Simulation summary

InGaZnO4 in a low-density amorphous state at 5.53 g/cm³, Zn atom (bonded to 3 O at 1.79 to 1.93 Å), melt-quench model no. 3, without defects; LAK on r²SCAN geometries (remark: such values missed their lab check; a learned potential made the glass); QCC C_Q for Zn-67 52.2 MHz